First-principles data

At the HSE06 ΔSCF on r²SCAN geometries level, Ga on In's site next to a vacancy of In in bixbyite In2O3 in Ia-3 (charge -1, on the In site with 6 O at 2.13 to 2.23 Å, atom: O with 1 O at 1.50 Å and 2 In at 2.26 to 2.29 Å, 1.9 Å from the defect) (remark: such values missed their lab check) shows an O 1s core-level shift (CLS) referenced to the ideal bulk crystal of 1.11 eV.